Computed values

With PBEsol, we obtain for Si: the Si(001) surface with 1 Ge and 2 Si added, structure 995d37 an energy relative to the initial configuration of 0.20 eV.